indium gallium antimonide (In2GaSb3) (Cm), Sb_{i}^0, 30-atom cell, chemical potentials of the pure elements / revTPSS (remark: doubtful: it includes the strain energy of another functional's geometry) / formation energy 1.9 eV
intermetallic CoNi2Zn (I4/mmm), (1 0 0) slab, t_film = 5.3 Å / r2SCAN+rVV10 / work function 4.8 eV